Calculated properties

W(110) (clean) vs. a-SiO2 (4.1 OH nm⁻²), initial uptake of tetrakis(ethylmethylamido)hafnium after the inhibitor bis(dimethylamino)dimethylsilane (100 Pa; a full layer wherever it stays), partial pressure of the precursor: 10 Pa
functional: transition-state theory on r2SCAN+rVV10 (no better than guessing on published processes)
remark: this method missed its lab check on sticking probabilities; first steps on ideal surfaces, not a film's selectivity; one patch of a glass that a learned potential made; the slab has a lower form; this approach missed its lab check on selectivity; uptake on SiO2 is rough; uptake on W(110) may be too high
log10 uptake rate on W(110) minus log10 uptake rate on SiO2 at 150 °C: -6.2
log10 uptake rate on W(110) minus log10 uptake rate on SiO2 at 250 °C: -4.9
log10 uptake rate on W(110) minus log10 uptake rate on SiO2 at 350 °C: -4.0